Computed values

In2AlN3 (space group Cmc21), (100)-plane biaxial strain: +2.25%
functional: PBEsol+D3
average volume per atom: 14 Å³/atom

ordered Cd0.5Zn0.5Te (space group R3m), (0001)-plane biaxial strain: -1.2%
functional: PET-OMat-S (machine-learned potential)
average volume per atom: 32 Å³/atom

ZnIn2Se4 (space group I-4)
functional: PBEsol+D3
ΔE_f: -0.6 eV per atom

6H-cadmium(II) iodide (space group P-3m1)
functional: PBE+D3(BJ)
lowest zone-center optical phonon frequency (negative if imaginary): 13.32 cm-1

Pt2S2SeTe (space group Cm), -3% uniaxial strain along [010]
functional: PBE+D3(BJ)
unit cell dimension a: 11.72 Å
b lattice parameter: 3.636 Å
c: 12.01 Å
volumetric mass density: 9.320 g cm⁻³
nearest-neighbor distance averaged over all atoms: 2.469 Å
shortest S nearest-neighbour distance: 2.394 Å

BaAg2Pb (space group R-3m), -2% [0001] uniaxial strain
functional: PET-OMat-S (machine-learned potential)
energy relative to the unstrained structure: 0.758 meV/atom
longitudinal stress in uniaxial tension (+) or compression (−): -0.331 GPa

silver(I) chloride (space group P63/mmc)
functional: HSE06+D3(BJ)
computed band gap: 2.9 eV
measured: AgCl (Fm-3m): band gap 3.2 eV (indirect)

copper monosulfide (space group P42/mmc), +3% [110] uniaxial strain
functional: MACE-MPA-0 (machine-learned potential)
energy relative to the unstrained structure: 1.027 meV/atom
longitudinal stress in uniaxial tension (+) or compression (−): 0.625 GPa

SnZnS2 (space group R3m), (0001)-plane biaxial strain: -1.2%
functional: rev-vdW-DF2
computed band gap: 1.0 eV

Pb2GeSe3 (space group P-3m1), +3.6% shear deformation between [0001] and [1-100]
functional: GGA-PBEsol
nearest-neighbor distance averaged over all atoms: 2.905 Å
shortest Pb nearest-neighbour distance: 3.001 Å
maximum first-shell bond length around lead: 3.093 Å

GaBi (space group F-43m), on the lattice of GaSb
functional: HSE06+D3(BJ)
computed band gap: 0.0 eV

ZrNb5CN5 (space group P3m1)
functional: r²SCAN
computed band gap: 0.0 eV

GaS, sheet
functional: rev-vdW-DF2
computed direct band gap: 2.526 eV

tetragonal BFO
functional: GGA-PBE
remark: doubtful: it includes the strain energy of another functional's geometry
ΔE_f: -1.1 eV per atom

BaHgO2 (space group R-3m)
functional: GGA-PBE
remark: doubtful
hole eff. mass (directional harmonic avg.): 1.404 m_e

CoNi4Si10 (space group C2/m), -1.5% uniaxial strain along [010]
functional: GGA-PBE
average volume per atom: 13 Å³/atom

TiMnN (space group I-4m2)
functional: r²SCAN
magnetic moment per atom: 1.0 μ_B/atom

SrLaScO4 (space group I4mm)
functional: GGA-PBEsol
lowest zone-center optical phonon frequency (negative if imaginary): -70.74 cm-1
orientationally averaged electronic relative permittivity ε_r,∞: 4.700
orientationally averaged refractive index in the long-wavelength limit: 2.168
refractive index difference n_e − n_o: 0.036

CoPd (space group Fd-3m)
functional: PET-OMat-S (machine-learned potential)
ΔE_f: 0.1 eV per atom

high-temperature clinoenstatite (MgSiO3) (space group C2/c), -0.75% biaxial strain in the (001) plane
functional: GGA-PBE
computed band gap: 4.6 eV
measured: unstrained MgSiO3 (enstatite, Pbca): band gap 8.8 eV (300 K, normal-incidence specular reflectance)

MnZnOS (space group P3m1), -2.25% uniaxial strain along [0001]
functional: HSE03
computed band gap: 1.6 eV

InPNi2O6 (space group R3)
functional: GGA-PBE
effective mass of electrons: 0.35 m_e

tantala (space group C2/m), (100)-plane biaxial strain: +2%
functional: PBE0
computed band gap: 5.3 eV
measured: unstrained Ta2O5 (phase not stated): band gap 4.0 eV (approximate)

GeGa2Sb2Te7 (space group P3m1)
functional: DFT-LDA
average volume per atom: 28 Å³/atom